| crystal | space group | system | experiment | functional | remark | result |
|---|---|---|---|---|---|---|
| Ga3Al2P4As | No. 160 | - | - | SevenNet-0 (machine-learned potential) | - | bulk modulus B 75 GPa |
| PbN3Cl | P21/m | - | - | MS1 | - | theoretical minimum direct energy gap 3.159 eV |
| intermetallic RuPt | No. 123 | - | - | GW (G0W0@PBE) | - | DOS near E_F (about ±0.2 eV) 1.365 states/eV per atom; Fermi velocity averaged over the Fermi surface 4.696 10⁵ m/s |
| Ag6Si2O7 | No. 13 | uniaxially strained by +3% along [010], zero transverse strain | - | DFT-PBEsol | - | E_onset (α = 10 μm⁻¹) 1.766 eV; reflectivity at 589 nm 21.70 %; optical constant n at 589 nm 2.588; optical extinction coefficient at a wavelength of 589 nm 0.590; optical constant n at 193 nm 1.873; optical extinction coefficient at a wavelength of 193 nm 1.009 |
| intermetallic Mn4CoPtNi4 | No. 83 | +1% (001) biaxial strain | - | DFT-PBEsol | not the ground state | cell volume per atom 11.7 Å3/atom |
| Sr3Al2O6 | I4/mmm | +2.4% biaxial strain in the (100) plane | - | DFT (LDA) | - | electron effective mass m* 0.51 m_0 |
| yttrium lutetium nitride (YLuN2) | No. 164 | under an applied pressure of 16 GPa | - | DFT-HSE06 | - | E_onset (α = 10 μm⁻¹) 1.546 eV; reflectivity at 589 nm 29.11 %; optical constant n at 589 nm 2.951; optical constant n at 193 nm 2.349; optical extinction coefficient at a wavelength of 193 nm 0.806 |
| intermetallic CrAu3 | No. 139 | - | - | DFT-r2SCAN | - | magnetic moment per atom 0.00 μB per atom |
| Ga3Al2N2Sb3 | Cm | on the lattice of Ga3Al2N2As3 | - | r2SCAN+rVV10 | - | DOS near E_F (about ±0.2 eV) 0.086 states/eV per atom |
| Ca2Si3O8 | No. 12 | -0.5% (001) biaxial strain | - | DFT-PBEsol | - | median optical transition energy 11.84 eV; strain energy per atom 0.491 meV/atom; average in-plane stress (tensile positive) -1.225 GPa |
| M-YTaO4 | No. 15 | - | - | DFT-PBEsol | - | ε(0) 19.1 |
| Rb2LaInO4 | P2/m | on the lattice of Rb2LaYO4 | - | DFT-HSE06 | - | theoretical minimum direct energy gap 3.386 eV |
| ZnGaSnBi3 | Imm2 | on the lattice of ZnGaSnSb3 | - | DFT-r2SCAN | - | Debye temperature derived from elastic moduli 167.2 K |
| Ca4P2BrI | No. 166 | - | - | PET-MAD-S 1.6 (machine-learned potential) | - | lowest zone-center optical phonon frequency (negative if imaginary) 49.62 cm^-1 |
| intermetallic HgSnBi2 | No. 59 | - | - | DFT-r2SCAN | - | formation energy per atom 0.12 eV per atom |
| ordered W0.25Mo0.75Se2 | No. 187 | -3% (0001) biaxial strain | - | GW (G0W0@r2SCAN) | - | theoretical band gap 1.38 eV |
| intermetallic MgTiAg4 | No. 65 | +0.75% [100] uniaxial strain | - | MACE-MPA-0 (machine-learned potential) | - | cell volume per atom 18.0 Å3/atom |
| Mg4Zn4S7Se | P3m1 | -1.5% biaxial strain in the (10-10) plane | - | MACE-MPA-0 (machine-learned potential) | - | strain energy per atom 3.145 meV/atom; average in-plane stress (tensile positive) -1.523 GPa |
| intermetallic Fe7Co | No. 166 | - | - | EAM (force field) | - | elastic constant C44 67.30 GPa; Poisson's ratio from the Hill-averaged bulk and shear moduli 0.305; longitudinal sound velocity v_l (polycrystalline) 5.906 km/s; aggregate shear-wave velocity V_S 3.125 km/s; Debye temperature derived from elastic moduli 458.7 K |
| GeSi2C2 | No. 160 | - | - | TM | doubtful: it includes the strain energy of another functional's geometry | formation energy per atom 0.10 eV per atom |
| Pb3Be3S2Se4 | No. 8 | - | - | DFT-PBEsol | - | cell volume per atom 24.3 Å3/atom |
| ordered ZnP0.5As1.5 | No. 36 | - | - | DFT-r2SCAN | - | electron effective mass m* 0.36 m_0 |
| yttrium nickel germanide (Y3Ni4Ge4) | No. 71 | - | - | MACE-MPA-0 (machine-learned potential) | - | Voigt–Reuss–Hill shear modulus 68.39 GPa; polycrystalline Young's modulus (Hill) 170.6 GPa; Poisson's ratio from the Hill-averaged bulk and shear moduli 0.247; longitudinal sound velocity v_l (polycrystalline) 5.399 km/s; aggregate shear-wave velocity V_S 3.129 km/s; Debye temperature derived from elastic moduli 401.2 K |
| molybdenum selenide (Mo3Se4) | No. 166 | - | Mo3Se4 (Chevrel phase, R-3): band gap 0 eV (a metal, no gap) | PBEsol+SOC | not the ground state | theoretical band gap 0.00 eV |